Formula; Case; Functional; Remark; Bader charge of Hf (ground state) [e]; Bader charge of Hf (with the core hole, counting its charge) [e]
amorphous HfO2 with a surface fluorine density of 6.7 nm⁻²; "surface Hf atom (bonded to 6 O, and to Cl of the adsorbate; 3.9 Å below the adsorbate-free surface's top heavy atom) beside intact adsorbed TiCl4, adsorbed at an areal density of 0.84/nm²"; r²SCAN on r²SCAN+rVV10 geometries; "one small patch, and a learned potential made the glass; the surface is metastable, as it has a lower form; a bond of the surface opens"; 2.62; 2.73